First-principles data

When Heusler Ni2MnGe [Fm-3m] is calculated with PET-OMat-S (machine-learned potential), the energy of formation is -0.24 eV per atom.

When ordered Hf0.25Zr0.75S2 [Cmmm] is calculated with PBEsol, the energy of formation is -1.34 eV per atom.

We ran PBEsol on K2AuF4 [C2/m] (started as P2/c) and found that its energy of formation is -1.88 eV per atom.

When Pr2CuO4 [I4/mmm] is calculated with PBEsol, the energy of formation is -2.76 eV per atom.

We ran PBEsol on ilmenite NiTiO3 (remark: doubtful: it includes the strain energy of another functional's geometry) and found that its energy of formation is -2.10 eV per atom. In the lab, it shows a formation enthalpy of -1201 kJ/mol (298 K).

When PrCo6Cu3Cd2 [P63/mmc] is calculated with PBE, the energy of formation is 0.07 eV per atom.

We ran r2SCAN+rVV10 on Pb3Zr2O7 [I4/mmm] and found that its energy of formation is -2.43 eV per atom.

When NbSnTe4 [P-3m1] is calculated with PBEsol (remark: doubtful: it includes the strain energy of another functional's geometry), the energy of formation is -0.18 eV per atom.

We ran PBE on PbCaZr2O6 [Cmmm] and found that its energy of formation is -2.83 eV per atom.

We ran PW91 on ordered Ge0.75Sn0.25 [P-3m1] (remark: doubtful: it includes the strain energy of another functional's geometry) and found that its energy of formation is 0.05 eV per atom.

When ScSi2TaO8 [I-4m2] is calculated with SevenNet-l3i5 (machine-learned potential), the energy of formation is -2.94 eV per atom.

When MnNbO4 [P2/c] is calculated with r2SCAN (remark: not the ground state), the energy of formation is -2.55 eV per atom.

We ran r2SCAN on Hf2Si3C5 [R3m] (remark: doubtful: it includes the strain energy of another functional's geometry) and found that its energy of formation is 0.36 eV per atom.

When InSr2VO6 [P4/mmm] is calculated with PBE, the energy of formation is -2.33 eV per atom.

We ran PBE on BaSr2Zr3O9 [Cmmm] and found that its energy of formation is -3.28 eV per atom.

We ran MACE-MPA-0 (machine-learned potential) on Ba3Sr2Bi3 [P-4m2] and found that its energy of formation is -0.68 eV per atom.

We ran PBE on ordered CuSe0.5Te0.5 [P-6m2] and found that its energy of formation is -0.01 eV per atom.

When NiVBiO6 [Cc] is calculated with RPBE (remark: doubtful: it includes the strain energy of another functional's geometry), the energy of formation is -1.15 eV per atom.

When ordered Zr0.5Hf0.5O2 [P-4m2] is calculated with SevenNet-l3i5 (machine-learned potential), the energy of formation is -3.40 eV per atom.

When KNbCl6 [I-4m2] is calculated with optB88-vdW, the energy of formation is -1.75 eV per atom.

When MgAl2HfO6 [R32] is calculated with PBEsol, the energy of formation is -3.01 eV per atom.

When Cd5HgTe6 [P3m1] is calculated with r2SCAN (remark: doubtful: it includes the strain energy of another functional's geometry), the energy of formation is -0.49 eV per atom.

When LiAg2Sn [P4_2/mmc] is calculated with PBEsol, the energy of formation is -0.16 eV per atom.

When Cu2Co3Ni3 [R-3m] is calculated with PBE, the energy of formation is 0.16 eV per atom.